First-principles data

Crystal; System; Theory; Remark; Zinc-67 quadrupolar coupling C_Q [MHz]
melt-quenched amorphous InGaZnO4 (quench rate 3 K/ps); "Zn atom (bonded to 4 O; 3.30 Å from the defect) at an O vacancy holding one H (charge -1; as H on metal; the missing O was bonded to 2 Ga and 2 Zn; nearest metals Zn at 1.3 Å, Zn at 1.6 Å, Ga at 2.3 Å, In at 2.8 Å and Ga at 3.2 Å)"; HSE06 on r²SCAN geometries; "such values missed their lab check; a learned potential made the glass; it may ionize in a larger cell; metals trap two of the electrons, and in HSE06 such forms are almost never as stable as charge +1"; -14.9